Formula & Space group & System & Method & Remark & Result \\
\hline
isolated K⁰–Rh⁰ atom pair & - & b = 0 trajectory on the lowest electronic state found, as a function of relative translational energy & scalar-relativistic PBE0 & not checked against measurements & r$_{min}$(E = 1 eV) 1.828 Å; r$_{min}$(E = 3 eV) 1.687 Å; r$_{min}$(E = 10 eV) 1.496 Å; r$_{min}$(E = 30 eV) 1.281 Å; r$_{min}$(E = 100 eV) 1.022 Å; r$_{min}$(E = 300 eV) 0.803 Å \\
adlayer of MoCp on Mo(321) & - & A = 1.67 nm² & RPBE//rev-vdW-DF2 & not checked against measurements; at best metastable in rev-vdW-DF2 & adlayer formation energy per adsorbate at 3.0/nm², with bulk Mo, gaseous CH$_{4}$ and gaseous H$_{2}$ as reference states 5.57 eV \\
one Y atom on free-standing graphene with a hexavacancy (one ring removed) & - & - & RPBE on r²SCAN+rVV10 geometries & the same calculation in r2SCAN+rVV10 missed its lab check & binding energy at the most stable site, relative to the free atom (positive = bound) 10.28 eV; ΔE at the most stable site, relative to an adatom on the defect-free sheet -9.33 eV \\
gaseous Rh(acac)(cod) & - & 10 Pa in 100 Pa of N2, acac: acetylacetonate, cod: 1,5-cyclooctadiene & unimolecular rate theory on ωB97M(2)//PBE0-D3(BJ) & the same calculation in ωB97M-V missed its lab check on main-group rates; faster routes may be missing & common logarithm of the upper bound to the total one-step unimolecular thermal decomposition rate in s⁻¹ at 100 °C -22.4; common logarithm of the upper bound to the total one-step unimolecular thermal decomposition rate in s⁻¹ at 200 °C -13.1; common logarithm of the upper bound to the total one-step unimolecular thermal decomposition rate in s⁻¹ at 300 °C -7.0; common logarithm of the upper bound to the total one-step unimolecular thermal decomposition rate in s⁻¹ at 400 °C -2.7; temperature at which the upper bound on the total single-step unimolecular decomposition rate constant reaches 0.01 s⁻¹ 420 °C \\
B-Nb2O5 & C2/c & interstitial As, with the pure elements as reservoirs & HSE & a lower state may be missing; not checked against measurements & defect formation energy of the +3 charge state for E$_{F}$ at the valence band edge -6.61 eV; defect formation energy of the +2 charge state for E$_{F}$ at the valence band edge -2.99 eV; defect formation energy of the -1 charge state for E$_{F}$ at the valence band edge 7.87 eV \\
CH$_{2}$CCHCCH* on Al/Rh-terminated RhAl(110) & - & - & RPBE//rev-vdW-DF2 & the same calculation in rev-vdW-DF2 missed its lab check & adsorption energy, with more negative values meaning stronger binding -1.88 eV; energy of formation from CH$_{4}$(g) and H$_{2}$(g) 7.76 eV \\
gas-phase reaction BMe2(acac) → BMe2 + acac & - & acac: acetylacetonato & ωB97M(2)//PBE0-D3(BJ) & not checked against measurements & bond dissociation energy at 298 K (as an enthalpy) 555.9 kJ mol⁻¹ \\
splitting of cyclo[C(CH$_{2}$CH$_{3}$)(O)CHCHCHCH] into an ethylcyclopentadienyl ligand and atomic oxygen (all adsorbed) on the (211) face of rhodium & - & - & harmonic transition-state theory on r²SCAN+rVV10//rev-vdW-DF2 & the same calculation in rev-vdW-DF2 missed its lab check on barriers; the slab's lower magnetic state isn't used & log₁₀ of the forward rate constant k$_{f}$ (s⁻¹) at 200 °C 9.0; log₁₀ of the forward rate constant k$_{f}$ (s⁻¹) at 300 °C 9.7; log₁₀ of the forward rate constant k$_{f}$ (s⁻¹) at 400 °C 10.2; log10 of the reverse reaction rate per site in s⁻¹ at unit coverages and 300 °C -0.3 \\